- inward diffusion of N at the Al-terminated RuAl(100) surface, 1.4 N atoms/nm², from its most stable site on the surface to that up to 2.15 Å deep: BEEF-vdW + harmonic transition-state theory on rescaled rev-vdW-DF2 geometries and vibrations (remark: not checked against measurements) log₁₀(k/s⁻¹) at 200 °C -17.1, log₁₀(k/s⁻¹) at 300 °C -11.9, log₁₀(k/s⁻¹) at 400 °C -8.2
- InGaZnO4 with an amorphous structure, Ga atom (bonded to 4 O; 3.66 Å from the defect) at an O vacancy holding one H (charge +1; as H on metal; the missing O was bonded to 1 In and 3 Zn; nearest metals Zn at 1.8 Å, Zn at 2.0 Å, In at 2.2 Å, Zn at 2.6 Å and Ga at 3.3 Å): LAK on r²SCAN geometries (remark: such values missed their lab check; a learned potential made the glass) ⁷¹Ga quadrupolar coupling constant C_Q 11.1 MHz
- reaction Ir(MeCp)(cod)* + O* → Ir(cyclo[C(CH2)CHCHCHCH])(cod)* + OH* on Ir(111), cod: 1,5-cyclooctadiene: optB88-vdW//rev-vdW-DF2 (remark: this method puts whole depositions too far uphill) reaction energy relative to isolated adsorbed species, without coadsorbate interactions -2.42 eV
- gas-phase dissociative ionization e⁻ + Ge(SiMe3)Cl3 → GeCl3⁺ + SiMe3 + 2 e⁻: ωB97M-V//ωB97X-D3(BJ) (remark: not checked against measurements) thermodynamic threshold energy at 0 K 11.94 eV